Calculated properties

amorphous ZrO2 on amorphous Al2O3, O atom (bonded to 4 Al at 1.85 to 1.91 Å; 4.5 Å from the defect's centre; 3.5 Å into the amorphous Al2O3 from the interface) at an O vacancy (charge +2; 5.2 Å into the amorphous Al2O3 from the interface) in a stack | r2SCAN ΔSCF on HSE06 geometries (remark: atoms' shifts narrowly missed their lab check; one small model of the interface; includes a wider rearrangement of the stack; includes this model's interface dipole) | ΔBE(O 1s) vs. the interior mean of defect-free amorphous ZrO$_{2}$: 2.83 eV
otherwise clean silicon(111)-2×2 with adatoms, reaction H* + H* → H2(g) (recombinative desorption) at an adatom and the nearest rest atom (Si-H and Si-H), lateral cell area of 1.54 nm² | HSE06-D3(BJ)//r2SCAN+rVV10 (remark: not checked against measurements) | reaction energy with products at infinite separation: 1.81 eV | energy change of reaction up to the adsorbed products: 1.74 eV | energy of desorption of the gaseous product: 0.06 eV
Si$_{4}$O$_{5}$N$_{2}$ in non-crystalline form, one H2O molecule, at one supercell's bottleneck, ringed by 8 Si, 3 N and 5 O atoms and centred 2.07 Å from the nearest atom of the empty host, with a closest H–O contact of 1.73 Å | r2SCAN+rVV10 (remark: not checked against measurements; a learned potential made the glass; for the intact gas, which may also react with the glass; a lower path may be missing) | energy barrier for permeation from the gas phase to the highest saddle point on the most favourable path through the glass: 0.93 eV | diffusion activation energy E$_{D}$ (maximum along the most favourable pathway through the glass, measured from the most stable site): 1.63 eV | zero-point energy correction to the permeation barrier: 0.13 eV
hexagonal Nb$_{3}$PbS$_{6}$ (space group P6$_{3}$/mcm, no. 193), cell and coordinates from the r²SCAN meta-GGA | r2SCAN meta-GGA | average carrier speed at the Fermi level: 3.67 ×10⁵ m/s
clean (100) surface of TiN, reaction [C4H9S]* + Mo(cht)(CO)3 → [C4H9S]Mo(cht)(CO)2* + CO (Mo(cht)(CO)3 = tricarbonyl(cycloheptatriene)molybdenum) at a full inhibitor layer of butanethiol (bound by BuSH → C4H9S* + ½ H2; 5.6 per nm²), in-plane cell area 1.78 nm², pressure of the gas 10 Pa | transition-state theory on optB88-vdW//r2SCAN+rVV10 (remark: not checked against measurements; from a constrained structure, not a true saddle; its electronic state is in doubt; the final products' energy is unknown; the reference layer relaxed to a lower form; with estimated vibrations) | log₁₀ of the net reaction rate per surface site (s⁻¹) at 150 °C, side reactions ignored: -61.2 | log₁₀ of the net reaction rate per surface site (s⁻¹) at 250 °C, side reactions ignored: -50.1 | log₁₀ of the net reaction rate per surface site (s⁻¹) at 350 °C, side reactions ignored: -42.6
hydroxylated alpha-phase Al$_{2}$O$_{3}$ (0001) with 15.3 × 10¹⁴ bridging OH groups per cm², F atom (bonded to Nb; accepting an H bond from O; one of 5 alike) of intact adsorbed NbF5, coverage 0.73 × 10¹⁴ cm⁻² | PBEsol ΔSCF on r2SCAN+rVV10 geometries (remark: its lab check passed, but had no case like this; a bond of the surface opens; less sure, as electrons probably drifted into a level that the hole pulls down) | fluorine 1s ionisation energy referred to the adsorbate-free surface's vacuum level after calibration against a single measured line: 690.03 eV
amorphous In-Zn-O with In:Zn = 5:1, In atom (neighbours O at 2.02, 2.08, 2.13, 2.14 and 2.28 Å; nearest metal Zn at 3.03 Å; 2.6 Å from the defect) at an O vacancy (charge +2; the missing O was bonded to 4 In; nearest metals In at 2.3 Å, In at 2.5 Å, In at 2.6 Å, In at 2.7 Å and Zn at 3.2 Å) | LAK on r2SCAN geometries (remark: such values missed their lab check, which had only other elements; a learned potential made the glass) | C_Q(¹¹⁵In): -205 MHz | η$_{Q}$: 0.65
neutral Ru atom interacting with a neutral Rh atom in vacuum, lowest-energy state found, with respect to the isolated atoms | scalar-relativistic CCSD(T) (remark: not checked against measurements) | interaction energy at a separation of 0.4 Å: 5478.7 eV | interaction energy at a separation of 0.45 Å: 3880.1 eV | interaction energy at a separation of 0.5 Å: 2842.9 eV | interaction energy at a separation of 0.6 Å: 1622.5 eV | interaction energy at a separation of 0.7 Å: 947.8 eV | interaction energy at a separation of 0.8 Å: 545.3 eV
amorphous HfOF$_{2}$ (a-HfOF$_{2}$), reaction Hf* + 4 F* + 2 SiBr4(g) → Hf vacancy + HfF2Br2(g) + 2 SiFBr3(g) at a top Hf atom (originally bonded to 6 F), A = 1.39 nm² per surface cell | r2SCAN+rVV10 (remark: this method missed its lab check on which materials etch; one site of one small amorphous model) | ΔE$_{rxn}$ per atom removed (overall reaction): 2.22 eV
HfO$_{2}$(-111) (monoclinic, clean surface), ordered monolayer of the thiol C11H24S (R-SH → RS* + H*, R = undecyl, H* on a surface anion), 4.58 molecules per square nanometre, with 2 in the computational cell | rev-vdW-DF2 (remark: this kind of calculation missed its lab check; such tilts were far too large; protons moved, so the layer isn't quite the equation's product) | average chain tilt angle with respect to the surface normal: 41.5 deg
fcc copper, He interstitial defect, in the lowest-energy configuration along its migration path | DFT (PBEsol) (remark: this method missed its lab check) | triply degenerate eigenvalue of the elastic dipole tensor (> 0 for dilatation of the crystal): 10.6 eV
neutral Rb atom interacting with a neutral Ba atom in vacuum, lowest state found, head-on (180° c.m. scattering), c.m. energies | scalar-relativistic Hartree-Fock (remark: not checked against measurements) | distance of closest approach at 1000 eV: 0.704 angstrom | distance of closest approach at 3000 eV: 0.4958 angstrom
cubic calcium fluoride (space group Fm-3m, no. 225), $\mathrm{H_{i}}$ diffusion, path: the lowest for long-range travel, charge +1 | DFT (PBEsol) (remark: not checked against measurements) | lowest eigenvalue of the saddle-point elastic dipole tensor relative to the orientation-averaged ground state (positive for lattice expansion): -1.1 eV | intermediate principal component of the activation elastic dipole, saddle point minus orientation-averaged ground state (positive if it expands the crystal): -0.5 eV | highest principal value of the activation elastic dipole tensor (saddle point minus orientation-averaged ground state, positive for expansion): 3.0 eV
reaction Al(dmap)* → Al* + dmap* on Al/Ni-terminated NiAl(110), dmap: 1-dimethylamino-2-propoxide | harmonic transition-state theory on rev-vdW-DF2 (remark: this method missed its lab check on barriers; DFT didn't follow the whole path) | log10 of the forward rate constant in s⁻¹ at 200 °C: -5.7 | log10 of the forward rate constant in s⁻¹ at 300 °C: -2.6 | log10 of the forward rate constant in s⁻¹ at 400 °C: -0.3 | lg(k$_{rev}$/s⁻¹) at 300 °C, site-normalised, unit coverages: 8.3
the gas-phase dissociative ionization e⁻ + GeClI → GeI + Cl⁺ + 2 e⁻ | PBE0-D3(BJ)//ωB97X-D3(BJ) (remark: not checked against measurements) | 0 K thermochemical limit for the reaction: 16.92 eV
the reaction chain-C6* → CCCC* + C2* on Si-terminated PtSi(011) (axes b < a < c), chain-C6: a chain of bare carbon atoms | RPBE//rev-vdW-DF2 | activation barrier relative to the adsorbed reactant: 2.39 eV
In dangling bond (back-bonded to two As and one O) near the HfO$_{2}$/In-terminated InAs(001) interface, 0.3 Å into the InAs from interface 1, the upper cation-terminated (001) face of InAs against HfO2, total charge 0, reaction: In• + HF → In-F + H | HISS (remark: one path at one site in one model; the start was held apart, and is no minimum; the released atom ends up bonded, not free; the path dips below its start; not checked against measurements) | ΔE‡ (forward): 0.46 eV | reaction energy: -0.49 eV
interstitial oxygen in amorphous indium gallium zinc oxide (In:Ga:Zn = 5:1:3), at a site where it rests at charge 0 as a peroxide ion, with O bonded to Zn at 2.02 Å, Zn at 2.10 Å, In at 2.23 Å, and O bonded to Zn at 2.00 Å, In at 2.31 Å, Fermi level at the conduction band minimum, against ½O2 | HISS (remark: a learned potential made the glass; not checked against measurements, and a related check on crystals missed; a single hole may be bound too weakly; one site in one model) | formation energy in charge state -1: -0.39 eV
the aqueous cleavage of the Si-Cl bond of SiCl(OH)2-Cl by F⁻, 3 further explicit waters, etchant at 1 mol/L, associative path | ωB97M-V/SMD//B3LYP-D4 (remark: this method missed its lab check) | free energy of activation ΔG$_{act}$ (25 °C, max. rise from reactants or any prior minimum): 28.3 kJ mol⁻¹ | log10 of the per-bond transition state theory rate in s⁻¹ at 25 °C in 1 M etchant: 7.8 | log10 of the bimolecular Eyring rate constant per bond (L mol⁻¹ s⁻¹, 25 °C, dilute limit): 7.8
gas-phase ion-pair formation e⁻ + SiH2(NHMe2) → SiH2⁻ + HNMe2⁺ + e⁻ | CCSD(T)//ωB97X-D3(BJ) (remark: not checked against measurements) | 0 K thermochemical limit for the reaction: 8.64 eV
single zinc atom substituted into the tungsten lattice 2.2 Å beneath the (110) face | r2SCAN+rVV10 on rescaled rev-vdW-DF2 geometries (remark: the same calculation in rev-vdW-DF2 missed its lab check on pure metals) | energy to replace one tungsten atom with zinc using the elemental solids as reservoirs: 1.29 eV | ΔE$_{seg}$ (this site minus the equivalent site at 4.4 Å depth): 0.10 eV
2H-aluminum nitride, Re atom occupying an Al lattice site, at the chemical-potential limit giving the lowest formation energy, Δμ(Re) = 0 eV, Δμ(Al) = -2.23 eV (elemental references) | r2SCAN with HSE06 band edges (remark: an unsure finite-size correction; not checked against measurements) | defect formation energy of the +4 charge state for E$_{F}$ at the valence band edge: -1.69 eV | defect formation energy of the +3 charge state for E$_{F}$ at the valence band edge: -1.48 eV | defect formation energy of the -3 charge state for E$_{F}$ at the valence band edge: 20.13 eV | defect formation energy of the -4 charge state for E$_{F}$ at the valence band edge: 26.09 eV
O-vacancy defect near the interface of an amorphous HfO$_{2}$ film on amorphous InGa$_{3}$Zn$_{2}$O$_{8}$, 1.0 Å into the amorphous HfO2 from interface 1, total charge +2, reaction: H in the O vacancy + H on a nearby anion → the vacancy + H2 | HISS + transition-state theory with a kT/h prefactor (remark: one path at one site in one model; the H2 is bound to the site; the reactants have a lower arrangement; not checked against measurements) | log₁₀ of the forward reaction rate (s⁻¹) including zero-point energy at 125 °C: 4.9 | log₁₀ of the forward reaction rate (s⁻¹) including zero-point energy at 400 °C: 8.4
isolated Ir adatom at an Sn-alloyed B-type step edge on Ir(111) (Sn in alternate edge sites) | r2SCAN+rVV10 (remark: this method missed its lab check on metal adatoms; the program warned about an electronic state; the added element's arrangement is assumed; one such structure, met by chance) | E$_{ads}$ relative to the isolated atom, incorporated or surface-restructured configuration: -7.650 eV